First-principles data

LDA run on TaAs2(001) (C2/m), 20.2 Å slab (remark: doubtful: it includes the strain energy of another functional's geometry) finished: surface energy per unit area = 2.19 J/m²
PET-OMat-S (machine-learned potential) run on Al3In(100) (I4/mmm), 6.3 Å slab finished: surface energy per unit area = 0.55 J/m²
PBE run on fcc Cu(110), 8.9 Å slab finished: surface energy per unit area = 1.91 J/m² [observed: Cu (Fm-3m): mean surface energy = 1.67 J/m² (near melting point)]
PBEsol run on LaGa2(11-20) (P6/mmm), 10.7 Å slab finished: surface energy per unit area = 1.36 J/m²
PBEsol run on ScYAlN3(11-20) (P3m1), 9.5 Å slab (remark: doubtful: it includes the strain energy of another functional's geometry) finished: surface energy per unit area = 2.16 J/m²
r2SCAN run on Zr3Si(110) (P42/n), 7.7 Å slab finished: surface energy per unit area = 1.83 J/m²
PET-MAD-S 1.6 (machine-learned potential) run on Ti4C3N(11-20) (R-3m), 4.6 Å slab finished: surface energy per unit area = 3.95 J/m²
MACE-MPA-0 (machine-learned potential) run on FeNiB2(010) (Pmc21), 11.8 Å slab finished: surface energy per unit area = 2.29 J/m²